First-principles data

harmonic transition-state theory on r2SCAN+rVV10//rev-vdW-DF2 predicts that the reaction SiH3OH* → SiH2OH* + H* on Mo(110) (remark: the same calculation in rev-vdW-DF2 missed its lab check on barriers; it probably has a faster way to split) has a log10(k1/s⁻¹), forward step, T = 200 °C of 10.4, a log10(k1/s⁻¹), forward step, T = 300 °C of 10.7, a log10(k1/s⁻¹), forward step, T = 400 °C of 10.9, a log10 of the reverse rate constant in s⁻¹ at 300 °C, per site at unit coverages of 7.2 and a log₁₀ of the surface reaction probability per collision from the gas phase at 300 °C of 0.0.
harmonic transition-state theory on rev-vdW-DF2 gives the reaction Ru(Cp)* → Ru(cyclo[CCHCHCHCH])* + H* on Ru(0001) precovered with 3.9 N per nm² (1.02 nm² surface supercell) (remark: this method missed its lab check on clean surfaces' barriers; the layer rearranges into a higher form than its reference, and a lower one may exist; the search may have missed a lower arrangement of the layer) a log10(k1/s⁻¹), forward step, T = 200 °C of 1.5, a log10(k1/s⁻¹), forward step, T = 300 °C of 3.4, a log10(k1/s⁻¹), forward step, T = 400 °C of 4.8 and a log10 of the reverse rate constant in s⁻¹ at 300 °C, per site at unit coverages of 9.3.